Simulation summary

Be7CdSi8As4P12 in #1 | HSE06 | heat of formation -0.4 eV atom⁻¹
Ba7Cu24MgO32 in #8 | r²SCAN+U | heat of formation -1.3 eV atom⁻¹
Al3BN4 in Cm | r2SCAN | heat of formation -1.3 eV atom⁻¹
Fe7Ti3O15 in #9 | r²SCAN+U | heat of formation -2.2 eV atom⁻¹
tetragonal Sr8Fe8O23 | r²SCAN+U | heat of formation -2.3 eV atom⁻¹
SrMg9Au2 in #141 | r2SCAN | heat of formation -0.3 eV atom⁻¹
Ca23Ge4AsO32 in P1 | r2SCAN | heat of formation -2.8 eV atom⁻¹
Al31RuO48 in #146 | r2SCAN | heat of formation -3.2 eV atom⁻¹